At the r2SCAN meta-GGA level, an O atom (bonded to 2 In and 2 Zn; 3.41 Å from the defect) at an O vacancy (charge +2; the missing O was bonded to 2 In, 1 Ga and 1 Zn; nearest metals Zn at 1.9 Å, Ga at 2.0 Å, In at 2.3 Å, In at 3.1 Å and In at 3.6 Å) in amorphous InGaZnO4 of low density (5.24 g/cm³) (remark: not checked against measurements; a learned potential made the glass; includes a lasting rearrangement of the glass; without the cell's charged background, about 0.2 eV higher per unit of positive charge; with the core hole its sign may differ) shows an O 1s binding energy shift in the initial-state approximation, relative to the O mean in the pristine film of 0.02 eV and an initial-state oxygen 1s core-electron binding energy minus that of the same atom without the defect of 0.12 eV.